DFT results

- SnS<sub>2</sub> in P4<sub>2</sub>/nmc, no. 137: rVV10 G<sub>VRH</sub> 14.05 GPa, Young's modulus E in the Hill approximation 36.65 GPa, elastic stiffness coefficient c<sub>11</sub> 93.64 GPa, elastic stiffness coefficient c<sub>12</sub> 8.06 GPa, elastic stiffness coefficient c<sub>13</sub> 21.11 GPa
- Mn2SeTe in P3m1, on the lattice of Cd2SeTe: HSE G<sub>VRH</sub> 15.20 GPa, Young's modulus E in the Hill approximation 39.31 GPa, elastic stiffness coefficient c<sub>11</sub> 52.94 GPa, elastic stiffness coefficient c<sub>12</sub> 22.59 GPa, elastic stiffness coefficient c<sub>13</sub> 19.19 GPa, elastic stiffness coefficient c<sub>33</sub> 57.65 GPa
- NiTlS in C2/m, no. 12: PET-OMat-S (machine-learned potential) G<sub>VRH</sub> 5.79 GPa, Young's modulus E in the Hill approximation 15.81 GPa, ν<sub>VRH</sub> 0.364, longitudinal sound speed in the polycrystalline material 1.912 km/s, transverse sound velocity v<sub>t</sub> of the polycrystalline aggregate 0.883 km/s, elastic Debye temperature θ<sub>D</sub> 105.7 K
- Cs<sub>2</sub>PtBi<sub>2</sub> in Cmcm, no. 63: r²SCAN G<sub>VRH</sub> 5.81 GPa, Young's modulus E in the Hill approximation 15.33 GPa, ν<sub>VRH</sub> 0.320, longitudinal sound speed in the polycrystalline material 1.775 km/s, transverse sound velocity v<sub>t</sub> of the polycrystalline aggregate 0.914 km/s
- MgSnN<sub>2</sub> in Cm, no. 8: SevenNet-l3i5+D3(BJ) (machine-learned potential) G<sub>VRH</sub> 55.32 GPa, Young's modulus E in the Hill approximation 143.6 GPa, ν<sub>VRH</sub> 0.298, longitudinal sound speed in the polycrystalline material 6.152 km/s, transverse sound velocity v<sub>t</sub> of the polycrystalline aggregate 3.301 km/s, elastic Debye temperature θ<sub>D</sub> 455.5 K
- IrAgZnGa in F-43m, no. 216, at the lattice parameters of IrRhZnGa: PET-OMat-S (machine-learned potential) G<sub>VRH</sub> 42.07 GPa, Young's modulus E in the Hill approximation 118.5 GPa, elastic stiffness coefficient c<sub>11</sub> 229.2 GPa, elastic stiffness coefficient c<sub>12</sub> 210.0 GPa, elastic stiffness coefficient c<sub>44</sub> 99.01 GPa, ν<sub>VRH</sub> 0.409
- Fe<sub>4</sub>Ni<sub>5</sub>Pt in Amm2, no. 38: EAM (force field) G<sub>VRH</sub> 55.73 GPa, Young's modulus E in the Hill approximation 149.6 GPa, ν<sub>VRH</sub> 0.342, longitudinal sound speed in the polycrystalline material 4.724 km/s, transverse sound velocity v<sub>t</sub> of the polycrystalline aggregate 2.314 km/s, elastic Debye temperature θ<sub>D</sub> 344.2 K
- Ba<sub>2</sub>FeF<sub>6</sub> in I4/mmm, no. 139: MACE-MPA-0 (machine-learned potential) (remark: doubtful: it relaxed to a cell whose proportions differ from the given one's by over 8%) G<sub>VRH</sub> 16.77 GPa, Young's modulus E in the Hill approximation 45.66 GPa, elastic stiffness coefficient c<sub>11</sub> 109.9 GPa, elastic stiffness coefficient c<sub>12</sub> 28.18 GPa, elastic stiffness coefficient c<sub>13</sub> 47.05 GPa, elastic stiffness coefficient c<sub>33</sub> 53.66 GPa
- Nb<sub>2</sub>TaVGe<sub>2</sub> in Immm, no. 71, at the lattice parameters of Zr<sub>2</sub>TaVGe<sub>2</sub>: MACE-MPA-0 (machine-learned potential) G<sub>VRH</sub> 42.12 GPa, Young's modulus E in the Hill approximation 111.2 GPa, ν<sub>VRH</sub> 0.320, longitudinal sound speed in the polycrystalline material 4.273 km/s, transverse sound velocity v<sub>t</sub> of the polycrystalline aggregate 2.199 km/s, elastic Debye temperature θ<sub>D</sub> 280.4 K
- Au<sub>4</sub>In<sub>3</sub>Sn<sub>3</sub> in P2/c, no. 13: PET-OMat-S (machine-learned potential) G<sub>VRH</sub> 6.50 GPa, Young's modulus E in the Hill approximation 18.75 GPa, ν<sub>VRH</sub> 0.442, longitudinal sound speed in the polycrystalline material 2.505 km/s, transverse sound velocity v<sub>t</sub> of the polycrystalline aggregate 0.809 km/s, elastic Debye temperature θ<sub>D</sub> 93.90 K
- ReFe<sub>2</sub>Si in Fm-3m, no. 225: PET-OMat-S (machine-learned potential) G<sub>VRH</sub> 71.03 GPa, Young's modulus E in the Hill approximation 195.5 GPa, elastic stiffness coefficient c<sub>11</sub> 315.4 GPa, elastic stiffness coefficient c<sub>12</sub> 235.9 GPa, elastic stiffness coefficient c<sub>44</sub> 104.7 GPa, ν<sub>VRH</sub> 0.376
- VGe<sub>2</sub> in Fddd, no. 70: PET-OMAD-S (machine-learned potential) G<sub>VRH</sub> 99.64 GPa, Young's modulus E in the Hill approximation 241.8 GPa, ν<sub>VRH</sub> 0.213, longitudinal sound speed in the polycrystalline material 5.987 km/s, transverse sound velocity v<sub>t</sub> of the polycrystalline aggregate 3.615 km/s, elastic Debye temperature θ<sub>D</sub> 490.9 K
- BaB<sub>6</sub> in Pm-3m, no. 221: GGA-PBEsol G<sub>VRH</sub> 134.0 GPa, Young's modulus E in the Hill approximation 310.2 GPa, elastic stiffness coefficient c<sub>11</sub> 397.6 GPa, elastic stiffness coefficient c<sub>12</sub> 27.38 GPa, elastic stiffness coefficient c<sub>44</sub> 107.7 GPa, ν<sub>VRH</sub> 0.157; vs experimental value: Young's modulus = 385 GPa (298 K)
- CaPuO<sub>4</sub> in R-3m, no. 166: GGA-PBEsol G<sub>VRH</sub> 47.64 GPa, Young's modulus E in the Hill approximation 128.9 GPa, elastic stiffness coefficient c<sub>11</sub> 200.1 GPa, elastic stiffness coefficient c<sub>12</sub> 148.2 GPa, elastic stiffness coefficient c<sub>13</sub> 99.41 GPa, elastic stiffness coefficient c<sub>33</sub> 226.6 GPa
- RuIrNi<sub>2</sub>Cu<sub>8</sub> in I4/mmm, no. 139: MACE-MPA-0 (machine-learned potential) G<sub>VRH</sub> 57.56 GPa, Young's modulus E in the Hill approximation 154.2 GPa, elastic stiffness coefficient c<sub>11</sub> 216.1 GPa, elastic stiffness coefficient c<sub>12</sub> 143.7 GPa, elastic stiffness coefficient c<sub>13</sub> 140.6 GPa, elastic stiffness coefficient c<sub>33</sub> 175.0 GPa
- CsHgTlCl<sub>6</sub> in P312, no. 149: GGA-PBEsol G<sub>VRH</sub> 4.16 GPa, Young's modulus E in the Hill approximation 11.44 GPa, elastic stiffness coefficient c<sub>11</sub> 26.82 GPa, elastic stiffness coefficient c<sub>12</sub> 17.17 GPa, elastic stiffness coefficient c<sub>13</sub> 10.82 GPa
- Nb3Mo2WC2N4 in Cm: MACE-MPA-0 (machine-learned potential) G<sub>VRH</sub> 149.6 GPa, Young's modulus E in the Hill approximation 395.3 GPa, ν<sub>VRH</sub> 0.322, longitudinal sound speed in the polycrystalline material 7.736 km/s, transverse sound velocity v<sub>t</sub> of the polycrystalline aggregate 3.967 km/s, elastic Debye temperature θ<sub>D</sub> 600.4 K
- AlSc7N8 in R-3m: SevenNet-0 (machine-learned potential) G<sub>VRH</sub> 101.8 GPa, Young's modulus E in the Hill approximation 259.8 GPa, elastic stiffness coefficient c<sub>11</sub> 326.4 GPa, elastic stiffness coefficient c<sub>12</sub> 131.2 GPa, elastic stiffness coefficient c<sub>13</sub> 116.3 GPa, elastic stiffness coefficient c<sub>33</sub> 361.4 GPa
- ordered Hg<sub>0.4</sub>Zn<sub>0.6</sub>Se<sub>0.8</sub>Te<sub>0.2</sub> in Imm2, no. 44: Stillinger-Weber (force field) G<sub>VRH</sub> 22.87 GPa, Young's modulus E in the Hill approximation 60.94 GPa, ν<sub>VRH</sub> 0.332, longitudinal sound speed in the polycrystalline material 3.690 km/s, transverse sound velocity v<sub>t</sub> of the polycrystalline aggregate 1.849 km/s, elastic Debye temperature θ<sub>D</sub> 208.9 K
- WRu2Pt in Amm2: PET-MAD-S 1.6 (machine-learned potential) G<sub>VRH</sub> 160.4 GPa, Young's modulus E in the Hill approximation 404.4 GPa, ν<sub>VRH</sub> 0.260, longitudinal sound speed in the polycrystalline material 5.452 km/s, transverse sound velocity v<sub>t</sub> of the polycrystalline aggregate 3.104 km/s, elastic Debye temperature θ<sub>D</sub> 421.4 K
- Ag1 Cu1 K2 Te2 in P-6m2, #187: SevenNet-0 (machine-learned potential) G<sub>VRH</sub> 11.93 GPa, Young's modulus E in the Hill approximation 31.03 GPa, elastic stiffness coefficient c<sub>11</sub> 70.55 GPa, elastic stiffness coefficient c<sub>12</sub> 42.40 GPa, elastic stiffness coefficient c<sub>13</sub> 7.72 GPa, elastic stiffness coefficient c<sub>33</sub> 25.08 GPa
- Hf<sub>2</sub>TaTiO<sub>8</sub> in C222, no. 21: PET-OMat-S (machine-learned potential) G<sub>VRH</sub> 43.58 GPa, Young's modulus E in the Hill approximation 120.5 GPa, ν<sub>VRH</sub> 0.383, longitudinal sound speed in the polycrystalline material 5.586 km/s, transverse sound velocity v<sub>t</sub> of the polycrystalline aggregate 2.437 km/s, elastic Debye temperature θ<sub>D</sub> 344.4 K
- VIr<sub>4</sub>Pd<sub>3</sub> in I4/mmm, no. 139: PET-OMat-S (machine-learned potential) G<sub>VRH</sub> 123.5 GPa, Young's modulus E in the Hill approximation 318.1 GPa, elastic stiffness coefficient c<sub>11</sub> 379.8 GPa, elastic stiffness coefficient c<sub>12</sub> 188.0 GPa, elastic stiffness coefficient c<sub>13</sub> 190.3 GPa, elastic stiffness coefficient c<sub>33</sub> 352.0 GPa
- Ca<sub>4</sub>Zr<sub>4</sub>O<sub>11</sub> in Amm2, no. 38: MACE-MPA-0 (machine-learned potential) G<sub>VRH</sub> 43.48 GPa, Young's modulus E in the Hill approximation 115.7 GPa, ν<sub>VRH</sub> 0.331, longitudinal sound speed in the polycrystalline material 6.353 km/s, transverse sound velocity v<sub>t</sub> of the polycrystalline aggregate 3.196 km/s, elastic Debye temperature θ<sub>D</sub> 438.6 K